First-principles data

rhombohedral Sr-Ir-Rh compound Sr2Ir3Rh in R-3m / DFT (PBEsol) / density of electronic states g(E) within roughly 0.2 eV on either side of the Fermi level 1.000 states/eV per atom / Hill-averaged shear modulus GH 56.77 GPa / Hill-averaged Young's modulus 151.9 GPa / C11 237.1 GPa / C12 138.9 GPa / C13 106.5 GPa
BaPbBO3Br in P3, -2.4% biaxial strain in the (0001) plane / HSE06+BSE / Eb (lowest direct exciton) 1.121 eV / E_opt (first bright exciton) 4.310 eV / index of refraction n at a wavelength of 589 nm accounting for electron-hole attraction 1.998
Ti4VIr3 in I4/mmm / HSE06 hybrid DFT (remark: doubtful: it includes the strain energy of another functional's geometry) / E_f -0.93 eV atom⁻¹
monoclinic Mg-Cu-Al-Ga compound Mg3Cu6Al2Ga in C2/m / optPBE-vdW / E_f -0.15 eV atom⁻¹
monoclinic Ge4S5Se3 in Pm / r2SCAN+D3(BJ)-ATM+SOC / E_f -0.27 eV atom⁻¹
monoclinic Cs2AlVTe4 (cesium aluminum vanadium telluride) in C2 / r2SCAN+rVV10 (remark: doubtful) / mh* (harmonic average over directions) 1.615 m_e
cubic Hf3SnC (hafnium tin carbide) in Pm-3m / LAK / density of electronic states g(E) within roughly 0.2 eV on either side of the Fermi level 0.774 states/eV per atom
orthorhombic Cu2MgGeS2Te2 in Fmm2, lattice fixed to that of Cu2CdGeS2Te2 / r2SCAN meta-GGA / mean nearest-neighbor separation 2.418 Å / ⟨d⟩ from the Mg site to its 4 NNs 2.664 Å
RbKAu2SeS in Amm2, +0.5% biaxial strain in the (001) plane / PBEsol+SOC / calculated band gap 1.72 eV
cubic PdCu4As (palladium copper arsenide) in F-43m / DFT (PBEsol) / mean atomic volume 13.0 Å^3/atom
Y4Sb3As in Pm-3m / HSE06 hybrid DFT (remark: doubtful: it includes the strain energy of another functional's geometry) / E_f -1.47 eV atom⁻¹
tetragonal YGa2AlN4 (yttrium gallium aluminum nitride) in I-4, lattice fixed to that of ScGa2AlN4 / GAM / calculated Eg (direct) 3.101 eV
triclinic RbTl3Si2Se6 in P1 / DFT (PBEsol) / E_f -0.57 eV atom⁻¹
KHCl2 in I4/mcm / PET-MAD-S 1.6 (machine-learned potential) / mean atomic volume 23.5 Å^3/atom
tetragonal Nb4C3N in P4/mmm / PET-MAD-S 1.6 (machine-learned potential) / Hill-averaged shear modulus GH 118.2 GPa / Hill-averaged Young's modulus 305.0 GPa / C11 383.0 GPa / C12 242.5 GPa / C13 101.6 GPa / C33 527.9 GPa
monoclinic HfPtS2Se2 in C2/m / rVV10 / lowest optical phonon frequency at Γ (imaginary shown as negative) -69.93 cm-1